| Crystal | Symmetry | System | Functional | Remark | Result |
|---|---|---|---|---|---|
| silicon (Si) | - | nearest-neighbor Va(Si)–F(i) pair, charge -1, Cs symmetry, atom: the defect's F, with 1 Si as neighbours | r2SCAN meta-GGA | the ground state's spin is unsure | largest principal self-force constant with all other atoms frozen 26.6 eV/Å²; on-site IFC (intermediate axis, other atoms fixed) 1.37 eV/Å²; lowest eigenvalue of the single-atom Hessian (all other atoms frozen) 1.33 eV/Å² |
| ferroelectric orthorhombic hafnium oxide | - | nearest-neighbor Si(Hf)–Si(Hf) pair, charge 0, C1 symmetry, atom: the defect's Si with the longer distance to its nearest O, with 5 O as neighbours | r2SCAN meta-GGA | - | largest principal self-force constant with all other atoms frozen 27.3 eV/Å²; on-site IFC (intermediate axis, other atoms fixed) 22.9 eV/Å²; lowest eigenvalue of the single-atom Hessian (all other atoms frozen) 18.4 eV/Å² |
| 4H-silicon carbide | - | nearest-neighbor Si(C)–O(i) pair, 4H polytype, charge 0, C1 symmetry, atom: the defect's Si, with 1 O and 3 Si as neighbours | r2SCAN meta-GGA | the structure changed as it relaxed | largest principal self-force constant with all other atoms frozen 44.5 eV/Å²; on-site IFC (intermediate axis, other atoms fixed) 29.9 eV/Å²; lowest eigenvalue of the single-atom Hessian (all other atoms frozen) 24.5 eV/Å² |
| β-silicon nitride | P6_3/m, #176 | nearest-neighbor C(N)–C(Si) pair, charge -1, Cs symmetry, atom: the other of the defect's two C, with 1 C and 2 Si as neighbours | r2SCAN meta-GGA | further local modes may be missing | largest principal self-force constant with all other atoms frozen 60.3 eV/Å²; on-site IFC (intermediate axis, other atoms fixed) 35.6 eV/Å²; lowest eigenvalue of the single-atom Hessian (all other atoms frozen) 10.1 eV/Å² |
| monoclinic gallium oxide | - | nearest-neighbor N(O)–Ga(i) pair, charge +2, at a 3-fold site of O and a 4-fold site of Ga, C1 but nearly Cs symmetry, atom: the defect's N, with 4 Ga as neighbours | r2SCAN meta-GGA | - | largest principal self-force constant with all other atoms frozen 33.1 eV/Å²; on-site IFC (intermediate axis, other atoms fixed) 23.8 eV/Å²; lowest eigenvalue of the single-atom Hessian (all other atoms frozen) 17.2 eV/Å² |
| low quartz (silica) | - | nearest-neighbor F(O)–H(i) pair, charge 0, C1 symmetry, atom: the defect's H, with 1 Si as neighbours | r2SCAN meta-GGA | - | largest principal self-force constant with all other atoms frozen 22.7 eV/Å²; on-site IFC (intermediate axis, other atoms fixed) 3.21 eV/Å²; lowest eigenvalue of the single-atom Hessian (all other atoms frozen) 2.95 eV/Å²; E_ZP(H) − E_ZP(D) in the harmonic approximation 76 meV |
| monoclinic zirconia | P2_1/c, #14 | nearest-neighbor Al(Zr)–H(i) pair, charge -2, C1 symmetry, atom: the defect's Al, with 5 O as neighbours | r2SCAN meta-GGA | - | largest principal self-force constant with all other atoms frozen 18.1 eV/Å²; on-site IFC (intermediate axis, other atoms fixed) 15.1 eV/Å²; lowest eigenvalue of the single-atom Hessian (all other atoms frozen) 11.6 eV/Å² |
| α-alumina | - | nearest-neighbor Cl(O)–H(i) pair, charge +2, C1 symmetry, atom: the defect's H, with 1 O as neighbours | r2SCAN meta-GGA | - | largest principal self-force constant with all other atoms frozen 38.2 eV/Å²; on-site IFC (intermediate axis, other atoms fixed) 5.65 eV/Å²; lowest eigenvalue of the single-atom Hessian (all other atoms frozen) 3.12 eV/Å²; E_ZP(H) − E_ZP(D) in the harmonic approximation 95 meV |